DFT results

(110)-oriented Rh2AgSi surface (space group No. 123), 4.0 Å film / DFT-HSE06 / calculated energy band gap: 0.00 eV
FeAg2CuO4 (space group No. 10), neutral Ag_Cu, 32-atom cell, from the pure elements / DFT-PBEsol / E_form: 1.66 eV
RuPdGeSi (space group No. 31) / DFT-r2SCAN / length of lattice vector a: 3.167 angstrom / b: 5.683 angstrom / lattice constant c: 6.499 angstrom
Pb7S4Se3 (space group No. 12), As_Se (site 2 of 2), 1 in 9 / DFT-r2SCAN / calculated maximum bandgap in the neighbourhood of the Fermi energy: 0.517 eV / calculated occupied-unoccupied gap: 0.000 eV
ScCoCuIn (space group No. 216), neutral Co_Sc, 32-atom cell / DFT-PBEsol (remark: doubtful: the cells may be in different spin or electronic states, so their differences needn't come from the stated change) / spin polarization near the Fermi level: -12.86 % / cell spin magnetic moment: 2.917 Bohr magnetons / maximum local spin moment: 1.579 Bohr magnetons
InGa2Te3 (space group No. 8) / HSEsol+SOC / m_e*: 0.19 m_e
MgAgCl3 (space group P-31m), (10-10) surface, 22.7 Å film / DFT (LDA) / calculated energy band gap: 3.02 eV
Sc5Sn3 (space group P63/mcm), Ge substituting for Sn, 1 in 12 / DFT (LDA) (remark: doubtful: it includes the strain energy of another functional's geometry) / substitutional energy: -0.26 eV
Sb2SeTe2 (space group No. 12), free-standing 2D crystal, 1 layer / rev-vdW-DF2 / mean NN distance: 2.919 angstrom / thickness between the outermost atoms: 7.607 angstrom / length of lattice vector a: 4.194 angstrom / b: 7.260 angstrom
(010)-oriented BaSrCrO4 surface (space group No. 11), 5.8 Å film / HISS (remark: doubtful: it includes the strain energy of another functional's geometry) / surface energy γ: 0.50 J m-2
Ba2SrBr6 (space group No. 157), neutral Sr_i, 27-atom cell, from the pure elements / SevenNet-0 (machine-learned potential) / E_form: -0.11 eV
Ca5MgS6 (space group No. 12), neutral Li_i, 36-atom cell / DFT-PBEsol / calculated maximum bandgap in the neighbourhood of the Fermi energy: 2.340 eV / calculated occupied-unoccupied gap: 0.000 eV